Computed values

HSE06 run on ordered Ba3.5Ca0.5IrO6(01-12) slab (space group R32), BaCa (out of Ba3Ca) termination above O and O, from the bulk band edges (remark: The ionisation energy lies outside the usual range, so it may be wrong) finished: E_vac − E_VBM = 1.68 eV
r2SCAN run on Al5O6(BO3) (space group Cmc2_1), (010) surface, Al termination above half a plane of O, B, half a plane of O and 2 Al, from the bulk band edges finished: E_vac − E_VBM = 8.36 eV
HSE06 run on half-Heusler YPdBi(110) slab, YPdBi termination above YPdBi, from the bulk band edges finished: E_vac − E_VBM = 3.56 eV
r²SCAN+rVV10 run on MgMnSe2(112) slab (space group P-4m2), MgMnSe2 termination above MgMnSe2, from the bulk band edges finished: E_vac − E_VBM = 6.21 eV
r²SCAN+U run on Sr2CoNbO6(100) slab (space group Fm-3m), Sr2O2 termination above CoNbO4, from the bulk band edges finished: E_vac − E_VBM = 4.05 eV
r²SCAN+rVV10 run on ordered NiPSe1.5S1.5(112) slab (space group P1), S (out of PS) termination above Se, Ni, P (out of PS) and Se, from the bulk band edges finished: E_vac − E_VBM = 5.93 eV
HSE06 run on ilmenite-type MnGeO3(10-11) slab, O termination above Ge, from the bulk band edges finished: E_vac − E_VBM = 7.65 eV
r²SCAN+rVV10 run on NaOH(001) slab (space group P2_1/m), H termination above O, from the bulk band edges finished: E_vac − E_VBM = 4.24 eV
HSE06 run on TlSnPS4 (space group Pna21), (100) surface, ending in 2 S over P, from the bulk band edges finished: E_vac − E_VBM = 5.85 eV
HSE06 run on Y3BiO7 (space group P-1), (102) surface, ending in 3 O over 3 O and O, from the bulk band edges finished: E_vac − E_VBM = 7.44 eV
HSE06 run on orthorhombic CsCaI3(100) slab, 2 I termination above Cs, from the bulk band edges finished: E_vac − E_VBM = 7.39 eV
HSE06 run on CaFe4O6(001) slab (space group Cmcm), O termination above Fe, from the bulk band edges finished: E_vac − E_VBM = 5.45 eV
HSE06 run on KSbS2 (space group C2/c), (010) surface, ending in K over Sb, from the bulk band edges finished: E_vac − E_VBM = 4.44 eV
HSE06 run on ordered GaSb0.125As0.875(100) slab (space group F-43m), half a plane of Ga termination above SbAs3, from the bulk band edges finished: E_vac − E_VBM = 4.84 eV
r2SCAN run on Sr2SnO4(100) slab (space group P4_2/ncm), half a plane of O termination above O, from the bulk band edges finished: E_vac − E_VBM = 6.35 eV
r²SCAN+rVV10 run on Sr2CaBi2(10-10) slab (space group P-3m1), half a plane of Ca termination above SrBi, from the bulk band edges finished: E_vac − E_VBM = 2.74 eV